Calculated properties

Cr4OF11 (C2); r2SCAN+U; rms displacement u_rms of F along [100] at T = 298 K: 0.096 angstrom; F rms displacement from equilibrium along b, ⟨u_b²⟩^(1/2), at 298 K: 0.091 angstrom; rms displacement of F along c at 298 K: 0.091 angstrom
Ba2(BO3)Br (P-3m1); r2SCAN; E above hull: 0.0 meV/atom; energy of cohesion: 5.84 eV per atom; theoretical density: 4.68 g/cm^3
TmNi4In (F-43m); r2SCAN; resistivity ρ at 300 K: 23 μΩ cm
trigonal Mg2Mn2Ta2O9 (P-3c1); r2SCAN+U; vibrational contribution to the free energy at 50 K: 67 meV/atom; vibrational contribution to the free energy at 100 K: 65 meV/atom; vibrational contribution to the free energy at 200 K: 57 meV/atom; vibrational contribution to the free energy at 298 K: 42 meV/atom; vibrational contribution to the free energy at 600 K: -42 meV/atom; vibrational contribution to the free energy at 1000 K: -209 meV/atom